Computed values

Within revPBE, Ni5CuBi2 [Amm2, orthorhombic] is found to have a theoretical VBM–CBM gap of 0.00 eV.